{"formula": "La3Zn2Sn2", "sg": "Immm", "xc": "N12", "electronic DOS in a window of about ±0.4 eV centered on the Fermi energy [states/eV per atom]": 0.975}
{"formula": "Ba2ScP2", "sg": "C2/c", "xc": "BLYP", "electronic DOS in a window of about ±0.4 eV centered on the Fermi energy [states/eV per atom]": 0.630}
{"formula": "Ru2RhCoAl4", "sg": "R3m", "case": "Ni substituting for Ru (8-fold site), 1 in 8", "xc": "DFT (r2SCAN)", "electronic DOS in a window of about ±0.4 eV centered on the Fermi energy [states/eV per atom]": 0.342}
{"formula": "TaW2MoAs6", "sg": "Cm", "case": "neutral missing W atom (VW) (8-fold site), supercell of 30 atoms", "xc": "DFT-LDA", "electronic DOS in a window of about ±0.4 eV centered on the Fermi energy [states/eV per atom]": 0.446}